DFT results

Calculations on the (10-11) facet of rhombohedral Ir2Ni3 in R-3m, rhombohedral (d_slab = 6.8 Å) with PBEsol yield a surface energy per unit area of 2.82 J/m^2.
With SOGGA, we obtain for the (100) surface of Pd3In2Sb in Cmcm (12.2 Å film) (remark: doubtful: it includes the strain energy of another functional's geometry) a surface energy per unit area of 1.18 J/m^2.
With HSE06, we obtain for the (100) facet of tetragonal ZrGaSe in P4/nmm, tetragonal (d_slab = 5.5 Å) (remark: doubtful: it includes the strain energy of another functional's geometry) a surface energy per unit area of 1.44 J/m^2.
With PET-OMat-S (machine-learned potential), we obtain for the (001) surface of Y6CoBr10 in P-1 (8.4 Å film) a surface energy per unit area of 0.05 J/m^2.
Calculations on the (001) facet of orthorhombic MoRh2 in Pnma, orthorhombic (d_slab = 16.4 Å) with r²SCAN yield a surface energy per unit area of 2.96 J/m^2.
Calculations on the (100) surface of La2Au2Ga in P4/mbm (3.9 Å film) with r²SCAN yield a surface energy per unit area of 1.04 J/m^2.
Calculations on the (110) facet of tetragonal Fe4Ir in I4/m, tetragonal (d_slab = 13.7 Å) with PBEsol yield a surface energy per unit area of 3.03 J/m^2.
With HISS, we obtain for the (100) facet of orthorhombic InBiO4 in Cmmm, orthorhombic (d_slab = 10.2 Å) (remark: doubtful: it includes the strain energy of another functional's geometry) a surface energy per unit area of 2.09 J/m^2.
With r2SCAN+SOC, we obtain for the (010) facet of monoclinic HfNb2MoC4 in C2/m, monoclinic (d_slab = 7.9 Å) (remark: doubtful: it includes the strain energy of another functional's geometry) a surface energy per unit area of 3.13 J/m^2.
Calculations on the (010) surface of Ba3IrO6 in C2/m (9.0 Å film) with r²SCAN (remark: not the ground state; doubtful: the cells may differ in a second way, such as a distortion that only some of them made, so their differences needn't come from the stated change) yield a surface energy per unit area of 0.97 J/m^2.
With LDA, we obtain for the (101) facet of tetragonal Mg2TiAu3 in P4/mmm, tetragonal (d_slab = 9.1 Å) (remark: doubtful: it includes the strain energy of another functional's geometry) a surface energy per unit area of 1.80 J/m^2.
Calculations on the (010) facet of orthorhombic Ba2Si in Pnma, orthorhombic (d_slab = 10.5 Å) with PBEsol yield a surface energy per unit area of 0.51 J/m^2.
Calculations on the (11-20) surface of Ti2Mo3 in R-3m (13.2 Å film) with PBEsol yield a surface energy per unit area of 2.62 J/m^2.
Calculations on the (100) facet of tetragonal MgZrRh in P4/nmm, tetragonal (d_slab = 16.2 Å) with HSE06 (remark: doubtful: it includes the strain energy of another functional's geometry) yield a surface energy per unit area of 1.85 J/m^2.
Calculations on the (100) surface of CaMgGe in P4/nmm (13.1 Å film) with r2SCAN+rVV10 (remark: doubtful: it includes the strain energy of another functional's geometry) yield a surface energy per unit area of 1.04 J/m^2.
With r2SCAN+SOC, we obtain for the (001) facet of tetragonal BaIr4Si4 in I4/m, tetragonal (d_slab = 6.1 Å) (remark: doubtful: it includes the strain energy of another functional's geometry) a surface energy per unit area of 1.62 J/m^2.
Calculations on the (010) facet of monoclinic TlHfSe2Cl in P21/m, monoclinic (d_slab = 11.3 Å) with HSE06 yield a surface energy per unit area of 0.27 J/m^2.
With r²SCAN, we obtain for the (001) facet of orthorhombic HfNb2Ge in Cmcm, orthorhombic (d_slab = 6.1 Å) a surface energy per unit area of 2.38 J/m^2.
With HISS, we obtain for the (001) facet of tetragonal Cu8Sn in I4/mmm, tetragonal (d_slab = 5.6 Å) (remark: doubtful: it includes the strain energy of another functional's geometry) a surface energy per unit area of 1.29 J/m^2.
Calculations on the (010) surface of CuIn3 in P21/m (15.8 Å film) with PBEsol yield a surface energy per unit area of 0.73 J/m^2.
With r²SCAN, we obtain for the (110) facet of tetragonal Zr5C2N3 in I4/mmm, tetragonal (d_slab = 6.9 Å) a surface energy per unit area of 1.60 J/m^2.
With LDA (VWN), we obtain for the (100) facet of tetragonal Ti2NbZn in I4/mmm, tetragonal (d_slab = 7.9 Å) (remark: doubtful: it includes the strain energy of another functional's geometry) a surface energy per unit area of 2.17 J/m^2.
Calculations on the (100) facet of tetragonal PbSe2 in I4/mcm, tetragonal (d_slab = 9.6 Å) with MACE-MPA-0 (machine-learned potential) yield a surface energy per unit area of 0.22 J/m^2.
Calculations on the (10-10) facet of rhombohedral CoNi3 in R-3m, rhombohedral (d_slab = 4.2 Å) with PBEsol yield a surface energy per unit area of 2.73 J/m^2.